SiH2Cl2 on clean C54-TiSi2(001), non-dissociative adsorption, θ = 0.64 nm⁻² by r²SCAN+rVV10 (remark: the thin slab distorts; the surface is metastable, as it has a lower form; at best metastable, as a reacted form is lower in r2SCAN+rVV10) → energy cost of deforming the surface to its adsorbed geometry 0.45 eV, adsorbate contribution to the deformation energy 2.03 eV, interaction energy of the deformed adsorbate and surface -3.78 eV, dispersion component of the adsorption energy from the nonlocal correlation functional -0.34 eV, ΔE_ZPE on adsorption -0.06 eV, highest harmonic wavenumber of the adsorbate 1416 1/cm
the aqueous equilibrium [Sn(H2O)5]²⁺ + C2O4²⁻ ⇌ [Sn(C2O4)(H2O)2] + 3 H2O, ligand, in any protonation state: oxalate by PBE0-D3(BJ)/SMD//B3LYP-D4 with 12 explicit outer waters (remark: the same calculation in ωB97M-V/SMD missed its lab check; the method's mean absolute error on like measurements is 2.2 log units) → base-10 logarithm of the binding constant K at 25 °C 6.6
CuAu-ordered GaAlAs2 (P-4m2), Zr on Ga's site, an ordered alloy by DFT-r2SCAN → unpaired-spin count for q = +1 0.0, unpaired-spin count for q = 0 1, on-site magnetic moment of Zr in the 0 charge state, integrated over the PAW sphere 0.53 Bohr magnetons
amorphous Ta2O5 surface with an OH density of 4.7 nm⁻², reaction Ru(PhEt)(Et-chd) → RuC8H12* + C8H10* (Ru(PhEt)(Et-chd) = (1-ethyl-1,4-cyclohexadiene)(ethylbenzene)ruthenium), 1.27 nm² surface unit cell, gas-phase pressure of 10 Pa by transition-state theory on rev-vdW-DF2//r²SCAN+rVV10 (remark: this method missed its lab check on sticking probabilities; a lower path may exist; crowded by its periodic images; one patch of a glass that a learned potential made; the saddle may be that of another motion; the slab has a lower form; with estimated vibrations) → log10 k_fwd (k_fwd in s⁻¹, adsorbed reactant) at 250 °C -5.0
two-atom system of uncharged Mo and La in free space, unrestricted formalism, lowest electronic state obtained by scalar-relativistic r²SCAN → excess of α over β electrons at an interatomic distance of 0.35 Å 1, excess of α over β electrons at an interatomic distance of 0.4 Å 1, excess of α over β electrons at an interatomic distance of 0.45 Å 1, excess of α over β electrons at an interatomic distance of 0.5 Å 1, excess of α over β electrons at an interatomic distance of 0.6 Å 7, excess of α over β electrons at an interatomic distance of 0.7 Å 3
NiAl (Pm-3m), (110) surface, 16.2 Å slab, relaxed in the 1×1 cell, cut between atomic planes 2.02 Å apart, with Ni and Al outermost on both sides, for the Ni atom 0.18 Å below the outermost atom by DFT-r2SCAN → out-of-plane displacement Δz from the bulk site (positive outward) -0.10 angstrom, in-plane displacement from the bulk position 0.00 angstrom, Bader effective charge Q -1.71 e, closest Ni-Al contact 2.39 angstrom
OH-terminated amorphous Al2O3 (7.2 OH nm⁻²), surface Al atom (bonded to 4 O; 3.0 Å below the surface's top heavy atom; one of 4 alike) by PBEsol ΔSCF on r²SCAN+rVV10 geometries (remark: one small patch, and a learned potential made the glass; the surface is metastable, as it has a lower form; its calibration, in a metal, may not carry over) → binding energy E_b of the aluminum 2p3/2 level with respect to the vacuum level on a scale anchored to one measured peak 79.10 eV
the gas-phase ion-pair formation e⁻ + VO(OiPr)2 → VO(OiPr)⁻ + OiPr⁺ (rearranged) + e⁻ by B2GP-PLYP-D3(BJ)//ωB97X-D3(BJ) (remark: not checked against measurements) → 0 K thermochemical threshold energy 9.06 eV
a-Si3N4 with an areal density of 4.3 per nm² for NH2 and 4.3 per nm² for NH, reaction N-H* + MoCl5 → N-MoCl4* + HCl at a full inhibitor layer of pivalic acid (bound by tBuCOOH + NH2* → C5H9O2* + NH3; 3.4 per nm²), less one molecule per cell,, in-plane cell area 1.16 nm² by rev-vdW-DF2//r²SCAN+rVV10 (remark: not checked against measurements; from a constrained structure, not a true saddle; its edge-sharing tetrahedra may be unusually reactive; one patch of a glass that a learned potential made; the slab has a lower form; the true top may be higher) → saddle-point energy relative to the isolated reactants -0.56 eV, activation energy from the adsorbed state 0.41 eV, change in transition-state energy due to the inhibitor (inhibited − uninhibited, most favorable site on each) 0.28 eV
dissociation of adsorbed CH3OH into adsorbed CH3O and H on F-precovered Mo(110) (7.1 F atoms per nm²), slab cell with a surface area of 1.12 nm² by optB88-vdW//rev-vdW-DF2 (remark: the same calculation in rev-vdW-DF2 missed its lab check on clean surfaces' barriers; the barrier may be too high, as the path starts above the reactants' lowest state; the layer rearranges into a higher form than its reference, and a lower one may exist; any barrier to entering the layer is left out) → TS energy vs. gas-phase reactant -0.34 eV
an interstitial O2 molecule in amorphous In-Ga-Zn oxide (In:Ga:Zn = 2:1:1), at a site beside a void where it rests at charge 0 as a triplet O2 molecule, with O bonded to In at 2.61 Å, and O bonded to Zn at 2.30 Å, Fermi level at the conduction band minimum, against O2 gas by HSE06 (relaxed in HSE06) (remark: a learned potential made the glass; not checked against measurements, and a related check on crystals missed; without dispersion; one site in one model) → E^f (q = 0) 1.61 eV
amorphous SiO2 surface with an OH density of 4.1 nm⁻², (1-ethyl-1,4-cyclohexadiene)(ethylbenzene)ruthenium adsorbed on a full inhibitor layer of bis(dimethylamino)dimethylsilane (bound by SiMe2(NMe2)2 + H* → SiC4H12N* + C2H7N; 2.1 per nm²), less one molecule per cell,, in-plane cell area 1.45 nm² by optB88-vdW//r²SCAN+rVV10 (remark: not checked against measurements; one patch of a glass that a learned potential made; the reference layer relaxed to a lower form; the slab has a lower form) → molecular adsorption energy, E(surface + molecule) − E(surface) − E(molecule) -1.42 eV
the reaction CH3NCH* → CH3N* + CH* on Al/Rh-terminated RhAl(110) by harmonic transition-state theory on r²SCAN+rVV10//rev-vdW-DF2 (remark: the same calculation in rev-vdW-DF2 missed its lab check on barriers) → log10 k_f(200 °C) in s⁻¹ -3.4, log10 k_f(300 °C) in s⁻¹ -0.5, log10 k_f(400 °C) in s⁻¹ 1.5, log10(k_rev/s⁻¹) at 300 °C, per site at unit coverages 2.5
V2N (P-31m), W on V's site by optB86b-vdW on r²SCAN geometries (remark: not checked against measurements) → defect formation energy of dissolved W, chemical potentials fixed by bulk W and bulk V 1.27 eV
adsorbed layer of CHC on Al-terminated RuAl(100), slab cell with a surface area of 1.07 nm² by rev-vdW-DF2 → work function Φ at 0.9 nm⁻² 3.63 eV, mean net charge per adsorbate from Bader analysis, coverage 0.9 per nm² -2.07 e, work function Φ at 1.9 nm⁻² 3.84 eV, mean net charge per adsorbate from Bader analysis, coverage 1.9 per nm² -2.08 e, work function Φ at 3.7 nm⁻² 4.00 eV, mean net charge per adsorbate from Bader analysis, coverage 3.7 per nm² -1.96 e
cleavage of the Si–O bond by aqueous HF2⁻ in the SiF3-OSi(OH)F2 cluster model of SiO2, 3 additional explicit water molecules, 1 M etchant, associative mechanism by PBE0-D3(BJ)/SMD//B3LYP-D4 (remark: this method missed its lab check) → Gibbs energy change ΔG for forming the prereaction complex from the separated reactants at 25 °C 10.4 kJ/mol, Gibbs free energy of the first transition state (Si-F bond formation and 2 H transfers) relative to the separated reactants at 25 °C 11.2 kJ/mol, relative Gibbs energy of intermediate 1 (adduct, 25 °C, separated reactants = 0) -37.7 kJ/mol, Gibbs energy change from the separated reactants to transition state 2 (formation of the Si–F bond accompanied by hydrogen transfer) at 25 °C -14.6 kJ/mol, relative free energy at 25 °C of the adduct formed as the second intermediate, with the sum of the isolated reactants set to zero -37.6 kJ/mol, free energy of the third transition state (Si-O bond breaking with hydrogen transfer) with respect to the isolated reactants at 25 °C -37.9 kJ/mol
wurtzite AlN co-doped with Ca (8.33% of cation sites) and Zr (8.33% of cation sites), (0001) film, 0% biaxial strain, one Al40Ca4Zr4N48 SQS by DFT-r2SCAN (remark: not checked against measurements) → static dielectric constant in the c-plane, strain-clamped 9.03, κ_33 (static, fixed strain) 11.33
reaction RuCp2* → Ru(Cp)* + (Cp)* on Ru(0001) precovered with 7.5 NH per nm², slab cell with a surface area of 1.59 nm² by RPBE//rev-vdW-DF2 (remark: the barrier may be too high, as the path starts above the reactants' lowest state; DFT didn't follow the whole path) → TS energy vs. gas-phase reactant 3.19 eV
Pca2₁ ZrO2 with 6.25% Ce on the cation sites, (111)-oriented film at -2% epitaxial strain, biaxial, one Zr30Ce2O64 special quasirandom structure, uniform switching in which polar layers become spacers and vice versa by r²SCAN+rVV10 → volume per cation at the transition state 34.00 Å3, calculated energy band gap (at the transition state) 2.6 eV
amorphous InGaZnO4 generated with a cooling rate of 270 K/ps, Ga atom (bonded to 5 O at 1.90 to 2.10 Å), non-defective cell, melt-quench realization 6 by HSE06 on r²SCAN geometries (remark: such values missed their lab check; a learned potential made the glass) → ⁷¹Ga C_Q -16.0 MHz
interstitial O atom in the vicinity of the a-Al2O3/a-InGaZn4O7 interface, amorphous InGaZn4O7 layer, 2.5 Å away from interface 2, bonded to 3 indium atom(s) when the charge is 0 and 3 when it is -2 by TASK (remark: one site in one model; shallow levels aren't counted; includes a wider rearrangement of the stack; the defect moves or rebonds away from this site) → equilibrium charge state for E_F = E_VBM of a-InGaZn4O7 0.00 e, stable charge state at the CBM of amorphous InGaZn4O7 -2 e
Al–Sb bond oxidation in Al(OH)2(H2O)-SbH2 (AlSb cluster model) by aqueous Br2, oxidation in a single elementary step, 1 molar etchant, 3 more waters included explicitly by LC-ωPBE-D3(BJ)/SMD//B3LYP-D4 (remark: this method missed its lab check; the metal has fewer neighbors than in many solids, so may react far more easily than its film; the metal may hold too few waters; ωB97M-V's barriers on metals are below measured ones) → largest free energy barrier at 25 °C measured from the reactants or any preceding minimum 36.5 kJ/mol, log10 of the pseudo-first-order Eyring rate constant per bond in s⁻¹ at 25 °C and 1 mol/L etchant 6.4
HfN (Fm-3m), (100) surface, 15.8 Å slab, relaxed in the 1×1 cell, cut between atomic planes 2.26 Å apart, with Hf and N outermost on both sides, for the N atom 2.31 Å below the outermost atom by DFT-r2SCAN → out-of-plane displacement Δz from the bulk site (positive outward) 0.01 angstrom, in-plane displacement from the bulk position 0.00 angstrom, Bader effective charge Q -1.97 e, closest N-Hf contact 2.128 angstrom
clean cobalt (0001) surface, reaction HfCl4 → HfCl3* + Cl* at a full inhibitor layer of acetylacetone (enol) (bound by Hacac → C5H7O2* + ½ H2; 2.7 per nm²), 1.47 nm² surface unit cell, gas-phase pressure of 10 Pa by transition-state theory on r²SCAN+rVV10 (remark: not checked against measurements; from a constrained structure, not a true saddle; the inhibitors move aside, over an unknown barrier; the product can fall back, so it assumes a further step that takes 1 s; the top may be a constrained point on the way into the layer; with estimated vibrations) → log10 of the net rate per site in s⁻¹ at 150 °C, ignoring competing reactions -5.1, log10 of the net rate per site in s⁻¹ at 250 °C, ignoring competing reactions -6.5, log10 of the net rate per site in s⁻¹ at 350 °C, ignoring competing reactions -7.5